DFT results

1. interstitial N at the coincidence interface of Si-terminated CoSi2(111) with Ti(0001), one solute atom per 0.86 nm², matched at 7:12 surface cells, rotated by 10.9°, Ti strained by -2.2% and -2.2%: r2SCAN (remark: not checked against measurements; an idealized interface, with no sites tried inside the Ti; the partner has distorted; the fracture surfaces are metastable; the host has moments that may be an artifact; the interface was relaxed in a higher electronic state; the conductor would break within itself first) free-surface segregation energy from an interstitial site in bulk CoSi2 (negative if bound) (solute on the Ti fracture surface) -5.34 eV
2. RuF3 + H channel of gas-phase RuHF3 dissociation: CCSD(T)//ωB97X-D3(BJ) (remark: not checked against measurements; a ground state's spin is unsure) dissociation energy at 0 K 2.32 eV
3. amorphous SiO2 with 4.1 OH per nm², reaction C11H19O2* + H* → Hthd at a full inhibitor layer of 2,2,6,6-tetramethyl-3,5-heptanedione (enol) (bound by Hthd + OH* → C11H19O2* + H2O; 1.4 per nm²), 1.45 nm² cell: transition-state theory on rev-vdW-DF2//r2SCAN+rVV10 (remark: r2SCAN+rVV10 missed its lab check on layers' densities and losses; one patch of a glass that a learned potential made; the loss may only thin the layer; the reference surface relaxed to a lower form; the slab has a lower form) log10 of the net rate per site in s⁻¹ at 150 °C, ignoring competing reactions -16.4, log10 of the net rate per site in s⁻¹ at 250 °C, ignoring competing reactions -9.7, log10 of the net rate per site in s⁻¹ at 350 °C, ignoring competing reactions -5.3, log10 of the net rate per site in s⁻¹ at 450 °C, ignoring competing reactions -2.3
4. CHCHCCCHO(ads) → CCCHO(ads) + C2H2(ads) on Mo(321): optB88-vdW//rev-vdW-DF2 (remark: not checked against measurements) Δ_rE for separately adsorbed species -0.73 eV
5. O1 Zn1, Ta_{Zn}, charge +3, no free-carrier scattering, 1e20 defects/cm³: HSE06 (partly with r2SCAN force constants) + T-matrix and Boltzmann transport (remark: the same calculation in r2SCAN missed its lab check on dopants that give free carriers; the defect's scattering is probably a little low) κ_L (⊥ c, 300 K) 23.0 W m⁻¹ K⁻¹, c-axis lattice thermal conductivity κ_L at 300 K 21.7 W m⁻¹ K⁻¹
6. SiClF2 adspecies on the Si termination of NbSi2(10-12): RPBE//rev-vdW-DF2 (remark: the same calculation in rev-vdW-DF2 missed its lab check) formation energy referenced to gas-phase HF, SiH4, HCl and H2 -2.98 eV
7. 5-layer stack of BN in Ab Ca Bc Ca Ac stacking, sites lettered from the bottom, anions in capitals: LDA (remark: not checked against measurements) valence band maximum with respect to the top-surface vacuum level -6.035 eV, CBM energy referenced to the top-surface vacuum level -1.983 eV
8. reaction Mo(N(CH3)2)2* → Mo(CH3NCH2)(N(CH3)2)* + H* on Si-terminated tetragonal MoSi2(112): rev-vdW-DF2 (remark: this method puts whole depositions too far uphill) Δ_rE for separately adsorbed species 0.10 eV
9. gas-phase reaction AlF3 + HCOOH → Al(HCOO)F2 + HF: PW6B95-D3(BJ)//ωB97X-D3(BJ) (remark: the same calculation in ωB97M-V missed its lab check on activation energies; the saddle lies below the separated products) activation enthalpy ΔH‡ at 298 K for the singlet pathway from isolated reactants -48.2 kJ/mol
10. Ta (Im-3m, No. 229), substitutional La on the Ta site at the maximum of the generalized stacking fault energy (GSFE) curve for 1/2[1-11] slip on the (110) plane: r2SCAN Bader charge on La at the site closest to the fault plane 0.32 e, d_min(La–X) at the site nearest the fault plane, X = any neighboring atom 2.892 Å, net atomic charge of La from Bader analysis, far from the fault 0.14 e, La nearest-neighbour distance far from the fault plane 2.946 Å, relaxation volume Ω_rel in the bulk-like region distant from the fault 7.9 Å3
11. O-deficient orthorhombic Pca2_1 ZrO2 with uncompensated vacancies on 3.12% of the O sites, (001) film at +2% biaxial strain, Zr32O62 cell, single domain, axis 1 the long one and 3 along the polarization as counted from fluorite: LDA (remark: not checked against measurements) effective piezoelectric coefficient d33,f of a clamped film along the film normal -9.54 pm/V
12. hydroxylated (-111) face of monoclinic-phase HfO2 with singly coordinated OH at 2.3 nm⁻² and bridging OH at 2.3 nm⁻², band of the bend of OH bonded to Hf (one mode per cell) at the reacting site before the step O-H* + WF6 → O-WF5* + HF, 1.3 nm² cell: PBEsol (remark: not checked against measurements) IR intensity per cell from the dynamic dipole normal to the surface 16 km/mol
13. low-density amorphous InGaZnO4 (5.53 g/cm³), 11 non-hydroxyl O atoms (those within 4 Å of the defect) at interstitial H (charge -1; as a hydroxyl; nearest metals Ga at 2.6 Å, Ga at 2.7 Å, Zn at 2.8 Å, In at 2.9 Å and In at 3.0 Å): r2SCAN (remark: not checked against measurements; a learned potential made the glass; metals trap two of the electrons, and in HSE06 such forms are almost never as stable as charge +1; includes a lasting rearrangement of the glass; without the cell's charged background, about 0.2 eV higher per unit of positive charge) mean initial-state chemical shift in O 1s binding energy with respect to the same sites in the defect-free host -0.20 eV
14. gas-phase reaction TeHMe → TeMe + H: PBE0-D3(BJ) Te-H bond length to the leaving ligand in the reactant 1.658 Å, total Mayer-Wiberg bond order to the leaving ligand 0.99, reciprocal of the compliance constant of the bond that breaks 273 N/m, Bader charge of the leaving ligand in the reactant -0.23 e, bond snapping energy (electronic, unrelaxed fragments) 299 kJ/mol
15. gas-phase reaction Si(CH3)3(OCH3) + Si(NH2)4 → Si(CH3)3(NH2) + Si(NH2)3(OCH3), second reactant: a molecular model of an amino group; surface modeled: silicon nitride: ωB97X-D3(BJ) length of the new silicon–nitrogen bond in the first reaction product 1.73 Å, Mayer bond index for the Si-N bond formed in the first product 1.15, first product's Hirshfeld charge on silicon 0.41 e, Si-O distance (new bond, second product) 1.65 Å, MBO(Si–O) for the new bond in the second product 1.14, q_Hirshfeld(Si) in product 2 0.49 e
16. hydroxylated monoclinic ZrO2(-111), with 4.5 bridging OH per nm², surface Zr atom (bonded to 6 O, and to O of the adsorbate; 1.3 Å below the adsorbate-free surface's top heavy atom) beside reacted H2O2 (split into HO2 (on Zr) and H (on O)), coverage 0.75 per nm²: HSE06 ΔSCF on r2SCAN+rVV10 geometries (remark: its lab check passed, but had no case like this; other products may be lower; less sure for a transition metal in a compound) binding energy offset of the zirconium 3d5/2 photoemission peak from the substrate's own peak 0.49 eV
17. the third intermediate in the aqueous cleavage of the Si-O bond of SiF2-O in the ring SiF2O(SiH2O)3 (a cluster model of SiO2) by HF2⁻, 3 further explicit waters, etchant at 1 mol/L, associative path; at this point: adduct: B3LYP-D4/C-PCM d(Si–O) for the bond to the leaving group 1.946 Å
18. O vacancy near the interface of HfO2/SiO2 on the Si(110) substrate, 4.8 Å into the amorphous HfO2 from interface 2, the first interface of SiO2 with HfO2, at a site bonded to 3 Hf: TASK (remark: one site in one model; one charge is only metastable; not converged with the cell's size; a lower structure may be missing; the same calculation in HSE06 missed its lab check) ε(+2/+1) − E_VBM, Si 1.11 eV
19. Al1 Cu4 (P2_13, No. 198): rev-vdW-DF2 E_form -0.12 eV per atom
20. Al1 N1, Nb_{Al}: r2SCAN with HSE06 band edges zero-phonon line (ZPL) for hole capture at q = +1 2.91 eV, relaxation energy E_rel (hole capture, initial charge +1) 0.77 eV, avg. phonon energy (h⁺ capture at q = +1) 86 meV, lower-bound Huang-Rhys factor for capture of a hole by the defect with charge +1 9.0, classical hole capture barrier (q = +1) 1.47 eV, PL FWHM (300 K, hole capture, initial charge +1) 0.63 eV
21. an isolated pair of neutral Cd and Re atoms, lowest electronic state found, relative to the separate atoms: scalar-relativistic PBE0 (remark: not checked against measurements) interatomic potential at 0.4 Å 8010.5 eV, interatomic potential at 0.45 Å 5531.7 eV, interatomic potential at 0.5 Å 3928.4 eV, interatomic potential at 0.6 Å 2136.8 eV, interatomic potential at 0.7 Å 1224.7 eV, interatomic potential at 0.8 Å 716.5 eV
22. zinc-blende SiGe, Cu_{Si}, an ordered alloy, charge -2, spin 1/2, about Cs symmetry, nucleus: Ge with 1 Cu at 2.32 Å and 3 Si at 2.37 to 2.42 Å, 3.72 Å from the atom with the most spin, mean of 2 alike: DD-PBE0 on HSE06 geometries (remark: the isotropic part lacks core polarization) ⁷³Ge isotropic HF parameter a -22.8 MHz, ⁷³Ge axial hyperfine parameter b (defined by A∥ = a + 2b) -2.91 MHz
23. atomic oxygen adsorbed on the Al–Sc-terminated (111) surface of Al3Sc, 1.1 O atoms/nm², most stable site: BEEF-vdW on rescaled rev-vdW-DF2 geometries (remark: the same calculation in rev-vdW-DF2 missed its lab check on pure metals) binding energy of O on the surface with respect to gaseous H2O − H2 (negative when exothermic) -2.16 eV
24. a-Al2O3 slab with 7.2 surface OH per nm², reaction [C2H5S]* + MoO2Cl2 → Cl* + [C2H5S]MoO2Cl at a full inhibitor layer of ethanethiol (bound by EtSH + OH* → C2H5S* + H2O; 4.5 per nm²), 1.11 nm² cell, gas at 10 Pa: transition-state theory on HSE06-D3(BJ)//r2SCAN+rVV10 (remark: not checked against measurements; one patch of a glass that a learned potential made; the slab has a lower form; with estimated vibrations) log10 of the net rate per site in s⁻¹ at 250 °C, ignoring competing reactions 3.1, log10 of the net rate per site in s⁻¹ at 400 °C, ignoring competing reactions 2.0, log10 of the net rate per site in s⁻¹ at 550 °C, ignoring competing reactions 1.4
25. the aqueous cleavage of the Ti-N bond of Ti(NH2)3-NHTi(NH2)3 (a cluster model of a nitrogen-rich nitride of Ti) by HCl, 3 further explicit waters, etchant at 1 mol/L, its parts already together, direct path with no adduct: ωB97M-V/C-PCM//B3LYP-D4 (remark: this method missed its lab check; the metal has fewer neighbors than in many solids, so may react far more easily than its film; the metal may hold too few waters; ωB97M-V's barriers on metals are below measured ones; forms with a further bridge, which can be much lower, were left out) effective activation Gibbs energy at 25 °C (maximum rise above the lowest preceding minimum, reactants included) 61.4 kJ/mol, log10 of the Eyring rate constant per bond (s⁻¹) at 25 °C and 1 M preassociated etchant 2.0
26. oxidation of the Ge–Si bond in the SiGe cluster model GeH2(OH)-SiH3 by HO2⁻ in water, 3 further explicit waters, etchant at 1 mol/L, multistep oxidation: PBE0-D3(BJ)/SMD//B3LYP-D4 (remark: this method missed its lab check; ωB97M-V's barriers for Ge and SiGe are far above those from measured etch rates) effective activation Gibbs energy at 25 °C (maximum rise above the lowest preceding minimum, reactants included) 28.7 kJ/mol, log10 of the reaction rate per bond in 1/s from the Eyring equation at 25 °C with 1 M etchant 7.8
27. heavily doped InAs (F-43m) with 1.56% substitution of In by Sn ([Sn] = 2.8×10²⁰ cm⁻³), periodic array of neutral dopants, at the undoped r2SCAN+rVV10 lattice, no spin-orbit coupling: LAK on r2SCAN geometries (remark: not checked against measurements; the Fermi level is uncertain; the sampled k-points may miss some valleys) Fermi level position above the CBM 1.068 eV
28. the gas-phase reaction CH3C(CH2)CH3 → CH3CCH2 + CH3: r2SCAN+rVV10//PBE0-D3(BJ) (remark: not checked against measurements) Δ_rH(298 K) 378.7 kJ/mol
29. bare Ru(0001) surface, band of the antisymmetric deformation of CH3 bonded to N (the lower in wavenumber of 2 such; 2 modes per cell) at the reacting site after the step Hf(NMe2)4 → Hf(NMe2)3* + NMe2*, 1.0 nm² cell: r2SCAN+rVV10 (remark: not checked against measurements; the product may have lower forms) IR intensity per cell from the dynamic dipole normal to the surface 0.9 km/mol
30. amorphous InGaO_x (In/Ga = 1/2), In atom (with a share of the trapped electrons; neighbours O at 2.14, 2.24, 2.37, 2.41 and 2.47 Å; nearest metal In at 2.72 Å; 2.52 Å from the defect) at an O vacancy holding one H (charge -1; as H on metal; the missing O was bonded to 2 In and 2 Ga; nearest metals Ga at 1.9 Å, Ga at 2.4 Å, In at 2.5 Å, In at 2.6 Å and In at 2.7 Å): r2SCAN ΔSCF (remark: not checked against measurements; a learned potential made the glass; metals trap two of the electrons, and in HSE06 such forms are almost never as stable as charge +1; without the cell's charged background, about 0.2 eV higher per unit of positive charge) In 3d core-level shift (CLS) from the mean In binding energy in the pristine film 0.08 eV
31. Si, Pt_{Si}-Na_{i} associate, net spin 1 μB at charge +2 and 0 μB at charge +1: HSE06 (remark: the spin is unsure; the pair isn't bound at some charges; one charge would lose its carrier to a band) (+2/+1) double donor level above the valence band 0.00 eV, (+2/+1) double donor level below the conduction band 1.14 eV
32. In-doped anatase TiO2 with 4 In substituting for Ti and 2 oxygen vacancies per 8 formula units, lowest arrangement found, stress-free, space group C2/m, the ideal anatase cell's axes a ≤ b: PBEsol (remark: the same calculation in PBEsol on the r2SCAN+rVV10 structure missed its lab check; the anatase cell is partly reconstructed) optical dielectric constant along the a axis 4.42, ε^∞_bb 4.61, ε^∞_cc 4.70